Crystal & Symmetry & Functional & Result \\
\hline
LaCuSi & I-4m2 & r2SCAN meta-GGA & volumetric mass density 5.957 g/cc; average nearest-neighbour interatomic distance 2.654 Å; lattice constant a 4.224 Å; unit-cell parameter c 14.41 Å; mean bond length between the Cu site and its 3 nearest neighbours 2.426 Å \\
ZnInGaTe$_{3}$S & #1 & HSE06 hybrid DFT & volumetric mass density 5.233 g/cc; average nearest-neighbour interatomic distance 2.495 Å; lattice constant a 5.913 Å; lattice parameter b 5.925 Å; unit-cell parameter c 7.262 Å; average distance between Te and its 3 nearest neighbours 2.705 Å \\
Ni$_{2}$Si$_{3}$ & #194 & DFT (PBEsol) & volumetric mass density 5.244 g/cc; average nearest-neighbour interatomic distance 2.304 Å; lattice constant a 3.651 Å; unit-cell parameter c 11.06 Å; mean bond length between the Ni site and its 8 nearest neighbours 2.344 Å \\
WHfSi2 & P21/m & r2SCAN meta-GGA & volumetric mass density 11.21 g/cc; average nearest-neighbour interatomic distance 2.558 Å; lattice constant a 4.981 Å; lattice parameter b 4.090 Å; unit-cell parameter c 6.097 Å; cell angle beta (conventional cell) 93.42 ° \\